Computed values

Crystal	Symmetry	Case	Functional	Highest spin magnetic moment among all atomic sites [Bohr magnetons]
EuMg2Sb2	P-3m1	on the lattice of CaMg2Sb2	PBE	6.614